Simulation summary

low-density amorphous InGaZnO₄ (5.24 g/cm³), O atom (bonded to 2 In and 2 Zn; 2.69 Å from the defect) at interstitial H (charge -1; as H on metal; nearest metals Ga at 1.6 Å, Zn at 1.8 Å, Ga at 3.0 Å, Zn at 3.2 Å and Ga at 3.3 Å) by r2SCAN meta-GGA (remark: such values missed their lab check; a learned potential made the glass; usually not the lowest form at this charge) => ¹⁷O quadrupolar coupling constant C_Q -2.51 MHz, asymmetry parameter of the nuclear quadrupole interaction 0.63